{"compound": "thermal ALD of Al₃Ti on Al-terminated Al₃Ti(110) using TiF₄, AlI₃ and H₂ in sequence", "system": "doses: 10 Pa for 2 s then 100 Pa for 10 s then 100 Pa for 10 s, with 5 s purges", "method": "a mean-field microkinetic model on rev-vdW-DF2 (worse than guessing on published processes)", "remark": "this model missed its lab check; etching; that may be false, as this functional puts deposition too far uphill; the amount may depend on the film's assumed reach; the outcome rests on a by-product's vapour pressure, which is very unsure", "net growth per cycle of aluminum at a deposition temperature of 400 °C [atoms/nm²]": -11, "net growth per cycle of titanium at a deposition temperature of 400 °C [atoms/nm²]": -3.8}
{"compound": "thermal ALD growth of IrAl (Ir(CH₂CHCH₂)₃ → AlH₃(N(CH₃)₃)) on IrAl(110) with mixed Al/Ir termination", "system": "doses: 10 Pa for 2 s then 100 Pa for 10 s, with 5 s purges", "method": "a mean-field microkinetic model on optB88-vdW//rev-vdW-DF2 (worse than guessing on published processes)", "remark": "this model missed its lab check; the model has no sink for the precursor's carbon, so any that stays limits growth; the cycles deposit an excess of the co-reactant's metal, with solid AlN favoured; the co-reactant alone keeps depositing its own metal", "net growth per cycle of aluminum at a deposition temperature of 100 °C [atoms/nm²]": 7.4, "net growth per cycle of iridium at a deposition temperature of 100 °C [atoms/nm²]": 0.00, "net growth per cycle of aluminum at a deposition temperature of 300 °C [atoms/nm²]": 460000, "net growth per cycle of iridium at a deposition temperature of 300 °C [atoms/nm²]": 0.064, "net growth per cycle of aluminum at a deposition temperature of 400 °C [atoms/nm²]": 1.1e+07, "net growth per cycle of iridium at a deposition temperature of 400 °C [atoms/nm²]": 0.10}
{"compound": "thermal ALD of NiAl on Al/Ni-terminated NiAl(110) using Ni(CH₂CHCH₂)₂ and then Al(C₂H₅)₃", "system": "doses: 10 Pa for 2 s then 100 Pa for 10 s, with 5 s purges", "method": "a mean-field microkinetic model on rev-vdW-DF2 (worse than guessing on published processes)", "remark": "this model missed its lab check; growth from the precursor alone may be false; the model has no sink for the precursor's carbon, so any that stays limits growth; the cycles deposit an excess of the co-reactant's metal, with solid C favoured; the co-reactant alone keeps depositing its own metal", "net growth per cycle of aluminum at a deposition temperature of 400 °C [atoms/nm²]": 2.4, "net growth per cycle of nickel at a deposition temperature of 400 °C [atoms/nm²]": 0.00}
{"compound": "thermal ALD of CuAl2 on Al-terminated θ-CuAl2(001) from [CuCl]3, then AlI3, then H2", "system": "doses: 10 Pa for 2 s then 100 Pa for 10 s then 100 Pa for 10 s, with 5 s purges", "method": "a mean-field microkinetic model on r2SCAN+rVV10//rev-vdW-DF2 (worse than guessing on published processes)", "remark": "this model missed its lab check; growth from the precursor alone may be false; saturation is unsure, as dense layers rebuild the surface; no growth of CuAl2; that may be false, as this functional puts deposition too far uphill", "net growth per cycle of aluminum at a deposition temperature of 100 °C [atoms/nm²]": 0.00, "net growth per cycle of copper at a deposition temperature of 100 °C [atoms/nm²]": 0.00, "net growth per cycle of aluminum at a deposition temperature of 200 °C [atoms/nm²]": 0.00, "net growth per cycle of copper at a deposition temperature of 200 °C [atoms/nm²]": 0.027}
{"compound": "thermal ALD of RuAl on Al-terminated RuAl(100) from Ru(acac)2(CO)2, then Al(N(CH3)2)3, then H2", "system": "doses: 10 Pa for 2 s then 100 Pa for 10 s then 100 Pa for 10 s, with 5 s purges, acac: acetylacetonate", "method": "a mean-field microkinetic model on rev-vdW-DF2 (worse than guessing on published processes)", "remark": "this model missed its lab check; the model has no sink for the precursor's carbon, so any that stays limits growth; saturation is unsure, as dense layers rebuild the surface; no growth of RuAl, with solid C favoured; that may be false, as this functional puts deposition too far uphill", "net growth per cycle of aluminum at a deposition temperature of 100 °C [atoms/nm²]": 0.00, "net growth per cycle of ruthenium at a deposition temperature of 100 °C [atoms/nm²]": 0.00}
{"compound": "thermal ALD of RhAl on Al/Rh-terminated RhAl(110) from Rh(C2H4)2Cp, then AlH3(N(CH3)3)", "system": "doses: 10 Pa for 2 s then 100 Pa for 10 s, with 5 s purges", "method": "a mean-field microkinetic model on r2SCAN+rVV10//rev-vdW-DF2 (worse than guessing on published processes)", "remark": "this model missed its lab check; the model has no sink for the precursor's carbon, so any that stays limits growth; the cycles deposit an excess of the co-reactant's metal, with solid C favoured; the co-reactant alone keeps depositing its own metal", "net growth per cycle of aluminum at a deposition temperature of 200 °C [atoms/nm²]": 53, "net growth per cycle of rhodium at a deposition temperature of 200 °C [atoms/nm²]": 0.10}
{"compound": "Al₃Ta-on-Al₃Ta(110) thermal ALD (Al termination, Ta(N(CH₃)₂)5 first, AlI₃ second, H₂ third)", "system": "doses: 10 Pa for 2 s then 100 Pa for 10 s then 100 Pa for 10 s, with 5 s purges", "method": "a mean-field microkinetic model on r2SCAN+rVV10//rev-vdW-DF2 (worse than guessing on published processes)", "remark": "this model missed its lab check; the model has no sink for the precursor's carbon, so any that stays limits growth; saturation is unsure, as dense layers rebuild the surface; no growth of Al3Ta, with solid TaC favoured; that may be false, as this functional puts deposition too far uphill; not yet steady", "net growth per cycle of aluminum at a deposition temperature of 200 °C [atoms/nm²]": 0.00, "net growth per cycle of tantalum at a deposition temperature of 200 °C [atoms/nm²]": 0.00, "net growth per cycle of aluminum at a deposition temperature of 300 °C [atoms/nm²]": -0.022, "net growth per cycle of tantalum at a deposition temperature of 300 °C [atoms/nm²]": 0.00}
{"compound": "thermal ALD of TiAl on Al-terminated γ-TiAl(110) from Ti(N(CH3)2)2Cl2, then AlH3(N(CH3)3)", "system": "doses: 10 Pa for 2 s then 100 Pa for 10 s, with 5 s purges", "method": "a mean-field microkinetic model on optB88-vdW//rev-vdW-DF2 (worse than guessing on published processes)", "remark": "this model missed its lab check; growth from the precursor alone may be false; the model has no sink for the precursor's carbon, so any that stays limits growth; some by-products' volatility is assumed; saturation is unsure, as dense layers rebuild the surface; no growth of TiAl, with solid TiN favoured; that may be false, as this functional puts deposition too far uphill", "net growth per cycle of aluminum at a deposition temperature of 100 °C [atoms/nm²]": 0.00, "net growth per cycle of titanium at a deposition temperature of 100 °C [atoms/nm²]": 0.00}
{"compound": "thermal ALD of Al₃Sc on Al/Sc-terminated Al₃Sc(111) using Sc(acac)3 followed by Al(C₂H₅)₃", "system": "doses: 10 Pa for 2 s then 100 Pa for 10 s, with 5 s purges, acac: acetylacetonate", "method": "a mean-field microkinetic model on r2SCAN+rVV10//rev-vdW-DF2 (worse than guessing on published processes)", "remark": "this model missed its lab check; the model has no sink for the precursor's carbon, so any that stays limits growth; no growth of Al3Sc, with solid Sc2O3 favoured; that may be false, as this functional puts deposition too far uphill", "net growth per cycle of aluminum at a deposition temperature of 100 °C [atoms/nm²]": 0.00, "net growth per cycle of scandium at a deposition temperature of 100 °C [atoms/nm²]": 0.00}
{"compound": "thermal ALD growth of CoAl (CoH(PF₃)₄ → AlH₃(N(CH₃)₃)) on CoAl(110) with mixed Al/Co termination", "system": "doses: 10 Pa for 2 s then 100 Pa for 10 s, with 5 s purges", "method": "a mean-field microkinetic model on r2SCAN+rVV10//rev-vdW-DF2 (worse than guessing on published processes)", "remark": "this model missed its lab check; growth from the precursor alone may be false; the slab's lower magnetic state isn't used; the cycles deposit an excess of the co-reactant's metal, with solid AlN favoured; the co-reactant alone keeps depositing its own metal", "net growth per cycle of aluminum at a deposition temperature of 100 °C [atoms/nm²]": 22000, "net growth per cycle of cobalt at a deposition temperature of 100 °C [atoms/nm²]": 0.00, "net growth per cycle of aluminum at a deposition temperature of 200 °C [atoms/nm²]": 3.6e+06, "net growth per cycle of cobalt at a deposition temperature of 200 °C [atoms/nm²]": 0.00, "net growth per cycle of aluminum at a deposition temperature of 300 °C [atoms/nm²]": 7800, "net growth per cycle of cobalt at a deposition temperature of 300 °C [atoms/nm²]": 0.0073}